Calculated properties

NaSiH3 [R3m]
functional: r2SCAN
volume per atom: 17.8 Å^3/atom

Cs2CuAsSe4 [Fddd]
functional: r2SCAN+rVV10
volume per atom: 32.2 Å^3/atom

triclinic Li$_{7}$NbO$_{6}$ [P1, triclinic]
functional: r2SCAN
volume per atom: 8.9 Å^3/atom

monoclinic Cu$_{2}$MgTiO$_{4}$ [P2/m, monoclinic], no spin
functional: r2SCAN
volume per atom: 11.3 Å^3/atom

orthorhombic RbTaTeO$_{6}$ [Imma, orthorhombic]
functional: r2SCAN
volume per atom: 15.1 Å^3/atom

Cs2MnO3 [C2]
functional: r2SCAN+U
volume per atom: 22.3 Å^3/atom

monoclinic GaCH$_{3}$Cl$_{2}$ [C2/m, monoclinic]
functional: r2SCAN+D4
volume per atom: 16.6 Å^3/atom

tetragonal YZnSi [I$\bar{4}$m2, tetragonal]
functional: r2SCAN
volume per atom: 19.6 Å^3/atom

ScNbF6 [Fm-3m]
functional: r2SCAN
volume per atom: 17.2 Å^3/atom

rhombohedral Sr$_{4}$MnO$_{5}$ [R3m, rhombohedral]
functional: r2SCAN+U
volume per atom: 16.6 Å^3/atom

SrNi3O6 [C2/m]
functional: r2SCAN
volume per atom: 12.2 Å^3/atom

rhombohedral Sn$_{3}$PS$_{4}$Cl$_{3}$ [R3, rhombohedral]
functional: HSE06+D3
volume per atom: 28.5 Å^3/atom

monoclinic SrCaSi$_{2}$N$_{4}$ [P2$_{1}$, monoclinic]
functional: r2SCAN
volume per atom: 12.5 Å^3/atom

tetragonal Bi$_{2}$HgO$_{2}$Br$_{2}$ [I4/mmm, tetragonal]
functional: r2SCAN+rVV10
volume per atom: 23.1 Å^3/atom

thallium copper gold oxide TlCuAuO4 [No. 15]
functional: r2SCAN
volume per atom: 12.0 Å^3/atom

hexagonal LaBr$_{2}$F [P6$_{3}$/mmc, hexagonal]
functional: r2SCAN+rVV10
volume per atom: 26.7 Å^3/atom

monoclinic FeRuF$_{6}$ [P2$_{1}$/c, monoclinic]
functional: r2SCAN+rVV10
volume per atom: 11.9 Å^3/atom

PbMnF4 [Fdd2]
functional: PBE+U
volume per atom: 15.8 Å^3/atom

tetragonal MoSi [P4/nmm, tetragonal]
functional: r2SCAN
volume per atom: 14.0 Å^3/atom

tetragonal RbVN$_{2}$ [P4/nmm, tetragonal]
functional: r2SCAN+rVV10
volume per atom: 15.3 Å^3/atom

rhombohedral Sc$_{5}$Ta$_{3}$N$_{6}$ [R$\bar{3}$m, rhombohedral]
functional: r2SCAN
volume per atom: 12.3 Å^3/atom

monoclinic Y$_{2}$Co$_{12}$Ni$_{5}$ [Cm, monoclinic]
functional: PBEsol
volume per atom: 12.1 Å^3/atom

orthorhombic Sc$_{2}$Ir$_{3}$Si$_{2}$ [Pbam, orthorhombic]
functional: r2SCAN
volume per atom: 15.7 Å^3/atom

monoclinic LiSr$_{2}$Be$_{2}$N$_{3}$ [C2/c, monoclinic]
functional: r2SCAN+rVV10
volume per atom: 13.4 Å^3/atom